Ba₃O₂Se₄Sr₃ (C2, no. 5) by r²SCAN -> harmonic average of the effective mass of holes over crystal directions 0.545 m_e
fcc Ca (Fm3̄m, no. 225), -1.5% uniaxial strain along [111] by GGA-PBEsol -> near-Fermi-level density of states (DOS, window half-width ≈ 0.2 eV) 1.239 states/eV per atom, average Fermi velocity 3.483 10⁵ m/s, ħω_p (directional average) 3.934 eV, unscreened plasma energy in the basal plane 4.026 eV, c-axis unscreened plasma energy 3.744 eV, direction-averaged ρλ 12.74 10⁻¹⁶ Ω m²